{"compound": "copper aluminum selenide CuAl5Se8", "space_group": "P-42m", "method": "r²SCAN shifted to the HSE06 gap", "ordinary index no at 589 nm (E ⊥ c)": 2.51, "index of refraction along c at a wavelength of 589 nm": 2.59}
{"compound": "monazite terbium phosphate", "method": "r²SCAN shifted to the HSE06 gap", "refractive index nb at 589 nm": 1.77, "RI (λ = 589 nm, ⊥ ab plane)": 1.78, "a-axis refractive index at 589 nm": 1.82, "observed": "TbPO4 (I41/amd): refractive index 1.677 (at 589 nm, in the basal plane)"}
{"compound": "Tl2ICl", "space_group": "R3m", "method": "r²SCAN+rVV10 shifted to the HSE06 gap", "ordinary index no at 589 nm (E ⊥ c)": 2.37, "index of refraction along c at a wavelength of 589 nm": 2.52}
{"compound": "C12H28Cl2CuN4O2", "space_group": "P-1", "method": "r²SCAN+rVV10 shifted to the HSE06 gap", "refractive index at 589 nm at 9° to the c axis": 1.63, "principal refractive index at 589 nm (27° from b)": 1.66, "index of refraction at 30° to the a-axis for a wavelength of 589 nm": 1.70}
{"compound": "C14H15FeNO2", "space_group": "P2_1", "method": "r²SCAN+rVV10 shifted to the HSE06 gap", "index of refraction at 17° to the a-axis for a wavelength of 589 nm": 1.72, "refractive index nb at 589 nm": 1.78, "refractive index at 589 nm at 18° to the c axis": 1.83}
{"compound": "C8H6N2", "space_group": "P2_12_12_1", "method": "r²SCAN+rVV10 shifted to the HSE06 gap", "a-axis refractive index at 589 nm": 1.68, "refractive index nb at 589 nm": 2.12, "index of refraction along c at a wavelength of 589 nm": 2.09}
{"compound": "cesium calcium protactinium sulfide Cs2CaPaS4", "space_group": "P2/m", "method": "r²SCAN+rVV10 shifted to the HSE06 gap", "principal refractive index at 589 nm (axis nearly normal to the ab plane)": 2.17, "refractive index nb at 589 nm": 2.19, "index of refraction at 5° to the a-axis for a wavelength of 589 nm": 2.22}
{"compound": "FO4PSn", "space_group": "Pnma", "method": "r²SCAN shifted to the HSE06 gap", "a-axis refractive index at 589 nm": 1.60, "refractive index nb at 589 nm": 1.66, "index of refraction along c at a wavelength of 589 nm": 1.64}